Calculated properties

dielectric-dependent r2SCAN hybrid on r2SCAN geometries run on hexagonal GaN (P6_3mc, #186), basal-plane full screw dislocation, Burgers vector 1/3⟨11-20⟩, line along ⟨11-20⟩, core structure: glide set, reconstructed with a double period, dipole array with cores 16 Å apart (remark: the same calculation in HSE06 missed its lab check) finished: HOMO position above bulk Ev, bulk bandgap 3.7 eV = 0.86 eV, lowest unoccupied state above the bulk valence band maximum, for a bulk band gap of 3.7 eV = 3.66 eV
LC-ωPBE run on Si₂Ge≡Si• defect at the SiO2/Si0.5Ge0.5(001) interface, Si0.5Ge0.5 pseudomorphic to Si, 0.8 Å into the Si0.5Ge0.5 from interface 2, total charge 0, reaction: Si• + HF → Si-F + H (remark: one path at one site in one model; the bonds that change differ from those named; the released atom ends up bonded, not free; not checked against measurements) finished: ΔEIS vs. DB⁰ + HF(g) = 0.05 eV, energy at the top of the minimum-energy path relative to the unreacted neutral dangling bond and isolated HF = 1.41 eV, final-state energy, EFS, with the bare neutral dangling bond and HF in the gas phase as the energy zero = -0.55 eV, ΔE_rxn (separated reactants → separated products) = 0.26 eV
scalar-relativistic ωB97M-V run on an isolated pair of neutral Se and Zr atoms, lowest electronic state found, spin-unrestricted (remark: unlike r2SCAN's) finished: Nα − Nβ at R = 1.2 Å = 2, Nα − Nβ at R = 1.4 Å = 2, Nα − Nβ at R = 1.5 Å = 0.00, Nα − Nβ at R = 1.6 Å = 0.00, Nα − Nβ at R = 1.8 Å = 0.00, Nα − Nβ at R = 2 Å = 0.00
HSE06 run on zinc-blende Ge0.5Si0.5, erbium atom occupying a germanium lattice site (remark: not converged with the cell's size; a charge may not be stable; not checked against measurements) finished: PL band width W(300 K) for electron capture by the 0 state = 0.29 eV
HSE06 run on 4H-SiC (P63mc), P on C's site next to interstitial H, 4H polytype, charge +1, spin 1/2, on the hexagonal site of C, about Cs symmetry, nucleus: Si with 3 C at 1.85 to 1.86 Å, 1 H at 1.95 Å and 1 P at 2.16 Å, 1.95 Å from the atom with the most spin (remark: this charge is never the stable one; the isotropic part lacks core polarization) finished: ²⁹Si principal hyperfine coupling constant (smallest in magnitude) = -57.4 MHz, ²⁹Si principal hyperfine coupling constant (intermediate in magnitude) = -59.8 MHz, largest-magnitude principal component of A(²⁹Si) = -71.0 MHz
ωB97M-V//ωB97X-D3(BJ) run on gas-phase dissociation HfH(vinyl)3 → HfH(vinyl)2 + C2H3 (remark: not checked against measurements) finished: D_0 = 3.78 eV
r2SCAN+rVV10 run on Si(111) with a single hydrogen atom chemisorbed on each first-layer silicon atom, etch step (*Si)3Si• + CH3Cl(g) → (*Si)3SiCl + CH3(g) (the dangling bond taking Cl from CH3Cl), periodic slab with a lateral area of 1.15 nm² (remark: this method missed its lab check on barriers; semilocal DFT tends to lower or remove radicals' barriers) finished: Ea (from the adsorbed state) = 0.25 eV, TS energy relative to isolated reactants = 0.04 eV, Ea,rev (from adsorbed products) = 0.73 eV, largest forward energy span between any two states of the reaction profile, including desorption = 0.25 eV
r2SCAN run on amorphous InGaZnO4, O atom (bonded to 2 In, 1 Ga and 1 Zn; 3.01 Å from the defect) at an O vacancy holding one H (charge -1; as H on metal; the missing O was bonded to 3 In and 1 Ga; nearest metals In at 2.1 Å, In at 2.3 Å, Ga at 2.4 Å, In at 2.6 Å and Ga at 3.7 Å) (remark: such values missed their lab check; a learned potential made the glass; metals trap two of the electrons, and in HSE06 such forms are almost never as stable as charge +1) finished: nuclear quadrupole coupling constant C_Q of ¹⁷O = -1.50 MHz, asymmetry parameter η of the electric field gradient tensor = 0.66